{"compound": "AgCdGaTe3", "space_group": "Cm, monoclinic", "system": "(010) face, 6.7 Å slab", "method": "r2SCAN+D3(BJ)", "ionization potential [eV]": 5.30}
{"compound": "CuAlSe2", "space_group": "P42/m, tetragonal", "system": "(101) face, 8.3 Å slab", "method": "r2SCAN+D3(BJ)", "ionization potential [eV]": 5.89}
{"compound": "Sb6S3Se2Te4", "space_group": "Cm", "system": "sheet, 1 layer", "method": "HSE06+D3", "remark": "doubtful", "ionization potential [eV]": 5.34}
{"compound": "LaAs2", "space_group": "P21/c, monoclinic", "system": "(001) face, 20.3 Å slab", "method": "MS-B86bl", "ionization potential [eV]": 3.41}